DFT results

## diffusion of the interstitial O along the coincidence interface of Al3Sc(111) with two sheets of graphene, matched at 3:16 surface cells, rotated by 30°, graphene strained by 1.8% and 1.8%
rev-vdW-DF2 results
remark: the same calculation in r2SCAN missed its lab check; an idealized interface
segregation energy from the same defect in bulk Al3Sc (negative if bound): -1.42 eV

## diffusion of the interstitial H along the Σ3 (112)[1-10] symmetric tilt grain boundary in L12 Al3Sc
RPBE results
remark: not checked against measurements
segregation energy from the same defect in bulk Al3Sc (negative if bound): -0.68 eV

## diffusion of the interstitial N along the coincidence interface of Al3Sc(111) with Ti-terminated TiN(111), matched at 1:4 surface cells, rotated by 0°, TiN strained by -3.4% and -3.4%
DFT-PBEsol results
remark: the same calculation in r2SCAN missed its lab check; an idealized interface
segregation energy from the same defect in bulk Al3Sc (negative if bound): -1.04 eV